{"formula": "amorphous InGaZnO₄ with a low mass density of 5.24 g cm⁻³", "case": "O atom (bonded to 1 In, 2 Ga and 1 Zn; to 2 Ga and 1 Zn without the defect; 2.99 Å from the defect) at an O vacancy (charge 0; the missing O was bonded to 2 In and 1 Zn; nearest metals In at 1.6 Å, In at 1.7 Å, Zn at 2.2 Å, Ga at 3.2 Å and Zn at 3.3 Å)", "xc": "r²SCAN", "remark": "such values missed their lab check; a learned potential made the glass", "¹⁷O quadrupole coupling constant (C_Q) [MHz]": 3.25, "η_Q": 0.60}